{"formula": "V_O centre in the near-interface region of the SiO2/4H-SiC(1-100) system", "case": "distance to interface 1 = 0.4 Å, in a-SiO2, Si coordination number 2", "xc": "HISS", "remark": "one site in one model; the same calculation in HSE06 missed its lab check", "thermodynamic transition level ε(+2/0) relative to the 4H-SiC valence band maximum [eV]": 0.70}